{"formula": "MoSn2", "sg": "#180", "case": "-0.8% (0001) biaxial strain", "xc": "SevenNet-l3i5 (machine-learned potential)", "remark": "doubtful: it relaxed to a cell whose proportions differ from the given one's by over 8%", "energy difference ΔE with respect to the unstrained lattice [meV/atom]": 0.538, "direction-averaged in-plane stress σip (positive for tension) [GPa]": -0.567}
{"formula": "WMo3N4", "sg": "P-3m1", "case": "+2% biaxial strain in the (0001) plane", "xc": "DFT-PBE", "mean density of states in a window of roughly ±0.2 eV centred on EF [states/eV per atom]": 0.398, "energy difference ΔE with respect to the unstrained lattice [meV/atom]": 16.80, "direction-averaged in-plane stress σip (positive for tension) [GPa]": 12.76}
{"formula": "GePt3Si3Ti", "sg": "#6", "case": "[010] axis strained uniaxially by +1%", "xc": "DFT-PBE", "average volume per atom [Å^3/atom]": 16}
{"formula": "AlSn", "sg": "#187", "case": "[0001] axis strained uniaxially by -4.5%", "xc": "WC", "calculated E_gap [eV]": 0.0}
{"formula": "NiHfTa2O8", "sg": "P2", "xc": "DFT-PBE", "formation enthalpy [eV/atom]": -2.7}
{"formula": "MgZnCl4", "sg": "P2/m", "xc": "PBE+D3(BJ)", "mean distance between the magnesium site and the 6 closest atoms [angstrom]": 2.494}
{"formula": "ordered Hf0.125Ti0.875Si0.875Ge0.125", "sg": "#6", "case": "at 4.5 gigapascals", "xc": "DFT-PBE", "calculated E_gap [eV]": 0.0}
{"formula": "C11b niobium disilicide", "xc": "DFT (LDA)", "mean density of states in a window of roughly ±0.2 eV centred on EF [states/eV per atom]": 0.319, "average vF [10⁵ m/s]": 6.635}
{"formula": "GeBiSb3S7", "sg": "P3m1", "xc": "HSE06@PBE", "calculated E_gap [eV]": 0.8}
{"formula": "diamond-cubic Si", "sg": "Fd-3m", "case": "at 10 GPa", "xc": "LAK", "H − H(Pm-3m) [meV/atom]": -376.4}
{"formula": "ordered Ge0.25Si0.75", "sg": "#6", "case": "-3% (001) biaxial strain", "xc": "PW91", "remark": "doubtful: the gap is so narrow that the bands may be crossed or inverted", "calculated min. direct gap [eV]": 0.280}
{"formula": "CoRu", "sg": "#166", "xc": "DFT-PBEsol", "remark": "not the ground state; doubtful", "spin polarization around the Fermi energy [%]": 3.47, "maximum atom-resolved spin moment [μ_B]": 0.618}